Computed values

beta-Ba(OH)2 was studied in r2SCAN meta-GGA, where its barium 5p occupation number per atom equals 5.9, its centre of gravity of the occupied Ba 5p states with respect to the top of the valence band equals -10.05 eV, its oxygen 2p occupation number per atom equals 5.2, its centre of gravity of the occupied O 2p states with respect to the top of the valence band equals -1.54 eV, its hydrogen 1s occupation number per atom equals 0.3 and its centre of gravity of the occupied H 1s states with respect to the top of the valence band equals -4.35 eV.

LaCu2GaSi in P4/nmm was studied in r2SCAN meta-GGA, where its lanthanum 5d occupation number per atom equals 2.3, its occupied La 5d band center relative to the Fermi level equals -2.51 eV, its lanthanum 4f occupation number per atom equals 0.2, its occupied La 4f band center relative to the Fermi level equals -1.91 eV, its copper 3d occupation number per atom equals 9.7 and its occupied Cu 3d band center relative to the Fermi level equals -3.43 eV.

Within r2SCAN meta-GGA, Zn4GaAl4 in I4/mmm is found to have an aluminum 3p occupation number per atom of 2.5 and an occupied Al 3p band center relative to the Fermi level of -4.53 eV.

Within r2SCAN+U, KUBr5 in C2/c is found to have a potassium 3p occupation number per atom of 6.0, a centre of gravity of the occupied K 3p states with respect to the top of the valence band of -12.56 eV, a uranium 6d occupation number per atom of 2.2, a uranium 5f occupation number per atom of 2.8, a centre of gravity of the occupied U 5f states with respect to the top of the valence band of -0.58 eV and a bromine 4p occupation number per atom of 5.3.

Hf2Pd4In3 in P-3m1 was studied in r2SCAN meta-GGA, where its hafnium 5d occupation number per atom equals 2.8, its occupied Hf 5d band center relative to the Fermi level equals -2.87 eV, its palladium 4d occupation number per atom equals 9.3, its occupied Pd 4d band center relative to the Fermi level equals -3.66 eV, its indium 5s occupation number per atom equals 1.0 and its occupied In 5s band center relative to the Fermi level equals -6.59 eV.

Rb3K3PuBr8 in R-3m was studied in r2SCAN+U, where its plutonium 5f occupation number per atom equals 6.0, its centre of gravity of the occupied Pu 5f states with respect to the top of the valence band equals -0.34 eV, its bromine 4p occupation number per atom equals 5.7 and its centre of gravity of the occupied Br 4p states with respect to the top of the valence band equals -4.94 eV.

Within r2SCAN meta-GGA, Ca4AcO(BO3)3 in Cm is found to have an oxygen 2p occupation number per atom of 5.1 and a centre of gravity of the occupied O 2p states with respect to the top of the valence band of -2.34 eV.

Y3Sc3In2 in Pmmm was studied in r2SCAN meta-GGA, where its indium 5p occupation number per atom equals 2.7 and its occupied In 5p band center relative to the Fermi level equals -1.78 eV.

CrRhTiO6 in P42nm was studied in r2SCAN+U, where its chromium 3d occupation number per atom equals 4.0, its occupied Cr 3d band center relative to the Fermi level equals -3.07 eV, its rhodium 4d occupation number per atom equals 6.9, its occupied Rh 4d band center relative to the Fermi level equals -3.48 eV, its titanium 3d occupation number per atom equals 1.8 and its occupied Ti 3d band center relative to the Fermi level equals -4.15 eV.

Within r2SCAN+rVV10, C16H14Cl2N2 in P-1 is found to have a carbon 2p occupation number per atom of 2.7, a centre of gravity of the occupied C 2p states with respect to the top of the valence band of -5.45 eV, a hydrogen 1s occupation number per atom of 0.7, a centre of gravity of the occupied H 1s states with respect to the top of the valence band of -5.99 eV, a nitrogen 2p occupation number per atom of 3.4 and a centre of gravity of the occupied N 2p states with respect to the top of the valence band of -4.25 eV.

Y2PdAg6 in C2/m was studied in r2SCAN meta-GGA, where its yttrium 4d occupation number per atom equals 2.2, its occupied Y 4d band center relative to the Fermi level equals -2.57 eV, its palladium 4d occupation number per atom equals 9.4, its occupied Pd 4d band center relative to the Fermi level equals -3.41 eV, its silver 4d occupation number per atom equals 9.8 and its occupied Ag 4d band center relative to the Fermi level equals -5.06 eV.

Within r2SCAN+rVV10, MgHg3Te4 in I-42m is found to have a mercury 5d occupation number per atom of 10, a centre of gravity of the occupied Hg 5d states with respect to the top of the valence band of -6.80 eV, a tellurium 5s occupation number per atom of 1.9, a centre of gravity of the occupied Te 5s states with respect to the top of the valence band of -11.06 eV, a tellurium 5p occupation number per atom of 5.0 and a centre of gravity of the occupied Te 5p states with respect to the top of the valence band of -2.17 eV.

Fr2MoBr6 in Fm-3m was studied in r2SCAN+U+rVV10, where its molybdenum 4d occupation number per atom equals 4.5, its centre of gravity of the occupied Mo 4d states with respect to the top of the valence band equals -2.91 eV, its bromine 4p occupation number per atom equals 5.4 and its centre of gravity of the occupied Br 4p states with respect to the top of the valence band equals -1.49 eV.

Ba2Mg3Bi4 in Cmce was studied in r2SCAN+rVV10, where its barium 5p occupation number per atom equals 6.0, its occupied Ba 5p band center relative to the Fermi level equals -13.61 eV, its bismuth 6s occupation number per atom equals 1.9, its occupied Bi 6s band center relative to the Fermi level equals -10.37 eV, its bismuth 6p occupation number per atom equals 4.5 and its occupied Bi 6p band center relative to the Fermi level equals -1.89 eV.

Within r2SCAN meta-GGA, Ba3Ir4In4 in I-43m is found to have a barium 5p occupation number per atom of 5.9, an occupied Ba 5p band center relative to the Fermi level of -13.73 eV, an iridium 5d occupation number per atom of 8.2, an occupied Ir 5d band center relative to the Fermi level of -2.37 eV, an indium 5s occupation number per atom of 1.4 and an occupied In 5s band center relative to the Fermi level of -5.62 eV.

Sc3Zr3RuTe2 in P-62m was studied in r2SCAN meta-GGA, where its tellurium 5s occupation number per atom equals 1.7, its occupied Te 5s band center relative to the Fermi level equals -12.73 eV, its tellurium 5p occupation number per atom equals 4.4 and its occupied Te 5p band center relative to the Fermi level equals -4.60 eV.

Within r2SCAN meta-GGA, NiAs-type CuSn is found to have a copper 3d occupation number per atom of 9.7, an occupied Cu 3d band center relative to the Fermi level of -3.65 eV, a tin 5s occupation number per atom of 1.6, an occupied Sn 5s band center relative to the Fermi level of -7.27 eV, a tin 5p occupation number per atom of 2.8 and an occupied Sn 5p band center relative to the Fermi level of -3.32 eV.

Within r2SCAN+rVV10, Tl4US4 in C2/m is found to have a sulfur 3p occupation number per atom of 4.5 and a centre of gravity of the occupied S 3p states with respect to the top of the valence band of -2.97 eV.

Sr2PaScBi4 in P2/m was studied in r2SCAN+rVV10, where its protactinium 6d occupation number per atom equals 2.9, its protactinium 5f occupation number per atom equals 1.6, its centre of gravity of the occupied Pa 5f states with respect to the top of the valence band equals -0.82 eV, its scandium 3d occupation number per atom equals 1.6, its centre of gravity of the occupied Sc 3d states with respect to the top of the valence band equals -1.41 eV and its bismuth 6s occupation number per atom equals 1.7.

Within r2SCAN meta-GGA, BaGaH4I in C2/m is found to have a hydrogen 1s occupation number per atom of 1.2, a centre of gravity of the occupied H 1s states with respect to the top of the valence band of -2.49 eV, an iodine 5p occupation number per atom of 5.7 and a centre of gravity of the occupied I 5p states with respect to the top of the valence band of -0.82 eV.

Heusler Ni2FeAl was studied in r2SCAN meta-GGA, where its nickel 3d occupation number per atom equals 8.9, its occupied Ni 3d band center relative to the Fermi level equals -2.37 eV, its iron 3d occupation number per atom equals 6.6, its occupied Fe 3d band center relative to the Fermi level equals -3.60 eV, its aluminum 3p occupation number per atom equals 2.8 and its occupied Al 3p band center relative to the Fermi level equals -4.09 eV.

Ca3Cu in P4/mmm was studied in r2SCAN meta-GGA, where its copper 3d occupation number per atom equals 9.9 and its occupied Cu 3d band center relative to the Fermi level equals -2.79 eV.

RbK2CdCl5 in Immm was studied in r2SCAN+rVV10, where its chlorine 3p occupation number per atom equals 5.8 and its centre of gravity of the occupied Cl 3p states with respect to the top of the valence band equals -1.16 eV.

Within r2SCAN+rVV10, CIPS (CuInP2S6) is found to have a sulfur 3p occupation number per atom of 4.5 and a centre of gravity of the occupied S 3p states with respect to the top of the valence band of -2.87 eV.